Compound  Space group  System  Theory  Remark  ¹³⁹La A-tensor principal component (smallest in magnitude) [MHz]  Lanthanum-139 principal hyperfine constant A$_{2}$ (second largest in magnitude) [MHz]  Lanthanum-139 principal hyperfine constant A$_{zz}$ (largest in magnitude) [MHz]
monoclinic zirconium dioxide  P2$_{1}$/c, no. 14  H$_{\mathrm{i}}$-La$_{\mathrm{Zr}}$, charge +1, spin 1/2, about C1 symmetry, nucleus: La with 7 O at 2.29 to 2.45 Å and 1 H at 2.86 Å, part of the defect, 2.35 Å from the atom with the most spin  HSE  a lower, rearranged state exists; the isotropic part lacks core polarization  82.3  82.9  202
hexagonal lanthana  P-3m1, no. 164  O$_{\mathrm{i}}$-Zr$_{\mathrm{La}}$, charge 0, spin 1/2, about Cs symmetry, nucleus: La with 8 O at 2.38 to 2.98 Å, 2.98 Å from the atom with the most spin, mean of 2 alike  HSE  this charge is never the stable one; the isotropic part lacks core polarization  -16.6  -17.4  -20.9
HfZrO4  Pc  La on Hf's site next to Sc on Hf's site, polar orthorhombic phase, Hf and Zr in alternate (001) planes, charge -1, spin 1/2, about C1 symmetry, nucleus: La with 8 O at 2.30 to 2.94 Å, part of the defect, 2.31 Å from the atom with the most spin  HSE  this charge is never the stable one; the isotropic part lacks core polarization  86.2  86.9  225